Simulation summary

rutile TiO2 with 1 Sc for Ti and 1 V for Ti in 16 formula units, lowest arrangement found, stress-free, space group Cm, the ideal rutile cell's axes a ≤ b, single domain at 0 K and fixed strain; PBEsol (remark: the same calculation in r2SCAN+rVV10 missed its lab check; the cell is polar, so this may be a frozen ferroelectric's response; undoped rutile TiO2 comes out much too soft); dielectric constant along c between fields of ±1 MV/cm: 272; electric polarisation induced by a 1 MV/cm field in the less polarisable sense of the c axis: 20.11 μC/cm²; dielectric energy density at 1 MV/cm along the stiffer of the ±c directions: 8.50 J/cm³; dielectric polarization induced by a c-axis bias of 1 MV/cm of the softer polarity: 27.87 μC/cm²; capacitive energy density at a c-axis field of 1 MV/cm (dielectrically softer polarity): 11.02 J/cm³